Calculated properties

compound; case; method; h_Cu above the clean-surface top atomic plane [Å]; shift of Cu from its lattice site [Å]; shortest Cu–Ti distance [Å]; q_Bader(Cu) [e]; max. host atom displacement [Å]
Cu in place of one N atom in the top plane of the TiN(100) surface; Cu relaxes off the site; rev-vdW-DF2; 1.29; 1.29; 2.65; -0.70; 0.14